Simulation summary

An Y antisite on the Sr site (Y<sub>Sr</sub>) in SrY<sub>2</sub>O<sub>4</sub> in Fd-3m was studied in DD-RSH-CAM (remark: further charges may be stable), where its (1+/0) defect level above the top of the valence band equals 6.63 eV and its (1+/0) defect level below the bottom of the conduction band equals 0.21 eV.

The (110) surface of CdZnSi2As4 in I-4 (ending in As over ZnSi, from the bulk band edges) was studied in r²SCAN, where its conduction band minimum below the vacuum level equals 3.99 eV.

Within r²SCAN with HSE06 band edges, a Zr-on-Ga substitution (Zr<sub>Ga</sub>) in ZnInGaO<sub>4</sub> in R3m (at the defect's most favorable μ limit) (remark: further charges may be stable) is found to have a formation energy ΔE<sub>f</sub> with the Fermi level at the center of the bandgap of -0.34 eV.

Within r²SCAN, Ba<sub>3</sub>(AsO<sub>4</sub>)<sub>2</sub> in R-3m is found to have a nearest-neighbour As–O distance of 1.69 Å and a nearest-neighbour Ba–O distance of 2.59 Å.

a SrMn<sub>2</sub>As<sub>2</sub>(103) slab in I4/mmm (outermost layer Mn, subsurface As, from the bulk band edges) was studied in HSE, where its conduction band minimum below the vacuum level equals 2.99 eV.

a Mg<sub>6</sub>MnS<sub>8</sub>(100) slab in Fm-3m (outermost layer S, subsurface Mg<sub>4</sub>S<sub>2</sub>, from the bulk band edges) was studied in HSE, where its IP equals 6.00 eV.

Within HSE, a Te antisite on the In site (Te<sub>In</sub>) in InAlTe<sub>3</sub> in Cc (remark: further charges may be stable) is found to have a (1-/3-) defect level above the top of the valence band of 1.42 eV and a (1-/3-) defect level below the bottom of the conduction band of 0.18 eV.

A N-on-Te substitution (N<sub>Te</sub>) in KLaTe<sub>2</sub> in R-3m was studied in r²SCAN+rVV10 with HSE06 band edges, where its (2+/1+) defect level above the top of the valence band equals 0.02 eV, its (2+/1+) defect level below the bottom of the conduction band equals 2.18 eV, its (0/1-) defect level above the top of the valence band equals 0.36 eV and its (0/1-) defect level below the bottom of the conduction band equals 1.85 eV.

The neutral Zn vacancy (V<sub>Zn</sub>) in ZnAs<sub>2</sub> in P2<sub>1</sub>/c (4e site (0.08, 0.25, 0.39), under Zn-rich conditions) was studied in r²SCAN, where its defect formation enthalpy ΔH<sub>f</sub> equals 1.95 eV.

Within r²SCAN+rVV10, a random alloy of Cd0.944Pb0.056Se in P63mc is found to have a ΔE<sub>f</sub> of -0.70 eV/atom.

Within r²SCAN with HSE06 band edges, a Zr antisite on the Ba site (Zr<sub>Ba</sub>) in Ruddlesden–Popper Ba<sub>3</sub>Zr<sub>2</sub>O<sub>7</sub> (Wyckoff position 4e (0, 0, 0.19), at the chemical potential limit most favorable to the defect) (remark: further charges may be stable) is found to have a formation energy ΔE<sub>f</sub> with the Fermi level at the center of the bandgap of -0.34 eV.

a Ba<sub>2</sub>Zn<sub>3</sub>As<sub>2</sub>O<sub>2</sub>(101) slab in I4/mmm (outermost layer ZnO, subsurface As, from the bulk band edges) was studied in HSE, where its IP equals 4.55 eV.

Within r²SCAN, a dilute Al solute in Ti<sub>2</sub>CN in P4/mmm (remark: it replaces Ti) is found to have an enthalpy of solution at saturation of 1.35 eV and a change in volume on solute incorporation of -1.5 Å³ per solute atom.

a Fe<sub>3</sub>Al<sub>2</sub>Si<sub>3</sub>(001) slab in P-1 (outermost layer Si, subsurface Fe) was studied in r²SCAN, where its isotropic part of the surface stress tensor (positive for tension) equals 1.2 N/m.

Within r²SCAN with HSE06 band edges, a vanadium-on-U substitution in Cs<sub>2</sub>UO<sub>2</sub>(P<sub>2</sub>O<sub>7</sub>) in Pmmn is found to have a (1+/0) defect level above the top of the valence band of 1.39 eV, a (1+/0) defect level below the bottom of the conduction band of 2.96 eV, a (0/1-) defect level above the top of the valence band of 1.46 eV and a (0/1-) defect level below the bottom of the conduction band of 2.89 eV.

Ag<sub>3</sub>AlF<sub>6</sub> in C2/m was studied in r²SCAN, where its E_above_hull equals 1 meV/atom, its cohesive energy equals 4.01 eV/atom and its ρ equals 5.99 g/cm^3.